Simulation summary

## SnIrS (space group No. 14)
r²SCAN+rVV10 results
elastic shear modulus: 91 GPa
tensile modulus: 226 GPa

## Na2Mo5O4N5 (space group No. 123)
GGA-PBE results
elastic shear modulus: 90 GPa
tensile modulus: 234 GPa

## barium trisulfide (space group No. 113)
r²SCAN+rVV10 results
elastic shear modulus: 26 GPa
tensile modulus: 65 GPa

## GdTl (space group No. 123)
r²SCAN results
elastic shear modulus: 23 GPa
tensile modulus: 61 GPa

## Sc2RuB6 (space group No. 10)
GGA-PBE results
elastic shear modulus: 172 GPa
tensile modulus: 408 GPa

## BaMg2F6 (space group Fm-3m)
r²SCAN results
elastic shear modulus: 49 GPa
tensile modulus: 123 GPa

## Ti3W15In2 (space group No. 123)
r²SCAN results
elastic shear modulus: 119 GPa
tensile modulus: 302 GPa

## MgUF6 (space group R-3)
r²SCAN+rVV10 results
elastic shear modulus: 20 GPa
tensile modulus: 48 GPa

## LiPaO3 (space group P63/mmc)
r²SCAN results
elastic shear modulus: 79.6 GPa

## TiCoH (space group No. 51)
r²SCAN results
elastic shear modulus: 99 GPa
tensile modulus: 248 GPa

## La2FeIrO6 (space group P21/c)
r²SCAN results
elastic shear modulus: 59 GPa
tensile modulus: 159 GPa

## Tl4InS3 (space group No. 87)
r²SCAN+rVV10 results
elastic shear modulus: 10 GPa
tensile modulus: 27 GPa

## Rb2LiTlF6 (space group No. 225)
r²SCAN results
elastic shear modulus: 21 GPa
tensile modulus: 55 GPa

## YRu3B2 (space group No. 191), without spin polarization
r²SCAN results
elastic shear modulus: 112 GPa
tensile modulus: 289 GPa

## LaSc4Al5 (space group No. 166), without spin polarization
r²SCAN results
elastic shear modulus: 38 GPa
tensile modulus: 98 GPa

## barium cerium oxide (space group No. 221)
r²SCAN results
elastic shear modulus: 56 GPa
tensile modulus: 146 GPa

## SrOs2Si2 (space group No. 139), without spin polarization
r²SCAN results
elastic shear modulus: 77 GPa
tensile modulus: 183 GPa

## nickel diphosphide (space group No. 58)
r²SCAN results
elastic shear modulus: 102 GPa
tensile modulus: 251 GPa

## MnCu4Sn (space group No. 216)
r²SCAN results
elastic shear modulus: 63 GPa
tensile modulus: 162 GPa

## rock-salt LuSe (space group Fm-3m)
r²SCAN results
elastic shear modulus: 32 GPa
tensile modulus: 87 GPa

## MgTi2VPd2 (space group No. 123)
r²SCAN results
elastic shear modulus: 47 GPa
tensile modulus: 126 GPa

## Be11Si2B6 (space group No. 21)
GGA-PBE results
elastic shear modulus: 170 GPa
tensile modulus: 375 GPa

## uranium pentoxide (space group No. 65)
r²SCAN+rVV10 results
elastic shear modulus: 45 GPa
tensile modulus: 124 GPa

## TmNi2B2 (space group No. 15)
GGA-PBE results
elastic shear modulus: 32 GPa
tensile modulus: 91 GPa